freestanding (011)-oriented HfO2 thin film 8 cation layers thick, cut from the ferroelectric orthorhombic Pca2_1 phase, polarization along c, per 37 Å² cell: 3 H2O on each side, 1 H⁺ removed from the positive side and added to the negative side by r²SCAN+rVV10 (remark: not checked against measurements) → polar displacement in the film's middle as a share of the bulk's (along the bulk's direction) 105 %, polar displacement of the cations relative to the anions in the film's middle (in-plane magnitude) 0.205 Å, polar displacement of the cations relative to the anions in the film's middle (toward the positive face) 0.223 Å